Simulation summary

ZrSiO₄ (amorphous), one N2 molecule, diffusion bottleneck in a single cell, its center 1.91 Å from the closest atom of the guest-free glass, closest contact d(N–O) = 2.21 Å by r²SCAN+rVV10 (remark: not checked against measurements; a learned potential made the glass; bonds of the glass change; what the saddle joins is unconfirmed; the barrier is only a lower bound for its path) => percolation barrier for permeation through the glass, measured from the free gas 2.15 eV, diffusion energy barrier ΔE_diff (top of the easiest pathway through the glass, with the lowest-energy site as zero) 1.97 eV, permeation-barrier zero-point correction ΔE_ZPE 0.08 eV